Computed values

Within ωB97X-D3(BJ), gaseous CrOCl2⁺ (doublet, cation of: dichlorooxochromium) is found to have a harm. freq. (mode 1/6, ascending) of 114 1/cm, a harm. freq. (mode 2/6, ascending) of 190 1/cm, a harm. freq. (mode 3/6, ascending) of 278 1/cm, a harm. freq. (mode 4/6, ascending) of 503 1/cm, a harm. freq. (mode 5/6, ascending) of 596 1/cm and a harm. freq. (mode 6/6, ascending) of 1206 1/cm.

Within PBEsol, Al randomly substituted for Ta in TaN [P-6m2, no. 187] (12% of Ta sites, equivalent to 5.9 per 100 total lattice sites) is found to have a density of 14.0 g/cm3 and a ΔV/V_0 vs. the defect-free crystal with equal site count (uncertainty ≥ 0.5 percentage points) of -1.1 %.

Within rev-vdW-DF2, Co(CO)(NO)* dissociation into Co(CO)* and NO* on Co(0001) is found to have a Co-O bond length in the transition state (breaking bond) of 2.83 Å, a transition-state imaginary-mode wavenumber with immobile slab atoms, sign dropped of 70 1/cm, a q_Bader(ads) at the TS of -0.96 e and a ZPVE correction to the forward barrier height of -0.03 eV.

An O atom (bonded to 3 In; 3.59 Å from the defect) at an O vacancy (charge 0; the missing O was bonded to 3 In; nearest metals In at 1.3 Å, In at 1.9 Å, In at 2.5 Å, In at 3.6 Å and In at 3.6 Å) in amorphous multicomponent oxide with In, Ga and Zn cations in a mole ratio of 10:1:1 was studied in LAK on r2SCAN geometries (remark: such values missed their lab check; a learned potential made the glass; includes a lasting rearrangement of the glass), where its ¹⁷O quadrupole coupling C_Q (eQV_zz/h) equals 4.37 MHz.

Within HSE06 on r2SCAN geometries, S on N's site at the threading edge (a-type) dislocation in GaN [P63mc] (Burgers vector 1/3⟨11-20⟩, line along [0001], glide plane (1-100), core structure: 5/7 ring, one defect per 10.4 Å of line) (remark: the same calculation in r2SCAN missed its lab check in Si) is found to have an E_b to the dislocation (q = +1, E_b > 0 attractive) of 1.70 eV.

Within LAK on r2SCAN geometries, an In atom (neighbours O at 2.01, 2.07 and 2.17 Å; nearest metal Zn at 3.36 Å; 1.79 Å from the defect) with the most spin in its sphere at an O vacancy (charge +1; the missing O was bonded to 3 In; nearest metals In at 1.8 Å, In at 2.0 Å, In at 2.2 Å, In at 3.6 Å and In at 3.6 Å) in amorphous In-Zn oxide (In:Zn = 5:1) (remark: a learned potential made the glass; this form is never the stable one in HSE06) is found to have a local s spin magnetization inside the PAW sphere of 0.091 electrons, a p spin population ρ_p inside the atom's PAW sphere of 0.092 electrons and a l = 2 spin population in the atom's PAW augmentation sphere of 0.000 electrons.

Within r2SCAN, an In atom (bonded to 6 O; 3.61 Å from the defect) at an O vacancy holding one H (charge -1; as H on metal; the missing O was bonded to 1 In and 3 Zn; nearest metals Zn at 1.5 Å, Zn at 1.7 Å, Zn at 1.8 Å, Zn at 2.6 Å and Zn at 2.9 Å) in amorphous In-Zn oxide (In:Zn = 1:3) (remark: such values missed their lab check, which had only other elements; a learned potential made the glass; metals trap two of the electrons, and in HSE06 such forms are almost never as stable as charge +1) is found to have a QCC C_Q for In-115 of 143 MHz and an electric field gradient asymmetry parameter of 0.11.

The reaction O-Hf(C5H5)(NMe2)(OH)* + H2O → O-Hf(C5H5)(OH)2* + HNMe2 (co-reactant's ligand exchange; following O-H* + HfCp(NMe2)3 → O-Hf(C5H5)(NMe2)2* + HNMe2 and then O-Hf(C5H5)(NMe2)2* + H2O → O-Hf(C5H5)(NMe2)(OH)* + HNMe2; the grafted Hf is bonded to one O of the surface) on SiO2(101) surface (α-cristobalite) bearing 4.9 OH/nm² as single silanols (surface cell area 1.63 nm²) was studied in transition-state theory on RPBE//r2SCAN+rVV10 (remark: r2SCAN+rVV10 missed its lab check on barriers), where its log10 of the reaction rate per free site in s⁻¹ from the gas at 1 Torr and 100 °C equals -4.7, its log10 of the reaction rate per free site in s⁻¹ from the gas at 1 Torr and 200 °C equals -3.6, its log10 of the reaction rate per free site in s⁻¹ from the gas at 1 Torr and 300 °C equals -2.9, its log10 of the reaction rate per free site in s⁻¹ from the gas at 1 Torr and 400 °C equals -2.5, its log10 k (s⁻¹) for barrier crossing from the adsorbed state, 100 °C equals 4.0 and its log10 k (s⁻¹) for barrier crossing from the adsorbed state, 200 °C equals 5.6.

Randomly located oxygen interstitial defects (O_i) in Ni2Si [Pnma, no. 62] (concentration of 3.1 per 100 host sites) was studied in r2SCAN on PBEsol geometries, where its approximate relative contribution of silicon to the PDOS at E_F equals 7 %, its approximate relative contribution of nickel to the PDOS at E_F equals 92 % and its approximate relative contribution of oxygen to the PDOS at E_F equals 1 %.

Within rev-vdW-DF2//r2SCAN+rVV10, an inhibitor layer of aniline (bound by aniline → C6H6N* + ½ H2) on clean (110)-oriented NiAl surface (0.92 nm² surface unit cell) (remark: r2SCAN+rVV10 missed its lab check on layers' densities and losses) is found to have a coverage-dependent reaction energy per added molecule (0 to 1.1 molecules per nm²) of -0.46 eV, a coverage-dependent reaction energy per added molecule (1.1 to 2.2 molecules per nm²) of -0.61 eV, a coverage-dependent reaction energy per added molecule (2.2 to 3.2 molecules per nm²) of -0.59 eV, a coverage-dependent reaction energy per added molecule (3.2 to 4.3 molecules per nm²) of -0.57 eV and a coverage-dependent reaction energy per added molecule (4.3 to 5.4 molecules per nm²) of 0.80 eV.

A full inhibitor layer of chlorotrimethylsilane (bound by SiMe3Cl → SiC3H8Cl* + ½ H2) on bare Ru(0001) (1.57 nm² cell, 1.9 molecules per nm²) was studied in rev-vdW-DF2//r2SCAN+rVV10 (remark: r2SCAN+rVV10 missed its lab check on layers' densities and losses; a denser layer of further products may form; a molecule has in effect broken; another form might fill its gaps; other bonds change too), where its re-adsorption reaction energy of the least strongly bound molecule equals 0.66 eV.

Within r2SCAN, Re3N [P-6m2, no. 187] (remark: not checked against measurements) is found to have a ballistic-limit conductance per cross-sectional area, current crossing the (0001) plane of 0.985 ×10¹⁵ S/m², a ballistic-limit conductance per cross-sectional area, current crossing the (10-10) plane of 0.729 ×10¹⁵ S/m², a ballistic-limit conductance per cross-sectional area, current crossing the (11-20) plane of 0.740 ×10¹⁵ S/m², a ballistic-limit conductance per cross-sectional area, current crossing the (10-11) plane of 0.818 ×10¹⁵ S/m² and a mean ballistic G/A, averaged over all planes of 0.883 ×10¹⁵ S/m².